Simulation summary

With HSE06 hybrid DFT, we obtain for the (001) SrMg₂Pt surface (#63) (16.2 Å thick) a computed energy band gap of 0.00 eV. With HSE06 hybrid DFT, we obtain for Ir substituting for Cd in ilmenite CdSnO3 (R-3) (1 in 8) a computed largest spacing between adjacent energy levels near the Fermi level of 1.341 eV and a computed electronic gap between occupied and empty levels of 0.000 eV. Measurements on undoped CdSnO3 (ilmenite, R-3) find a band gap of 3.07 eV.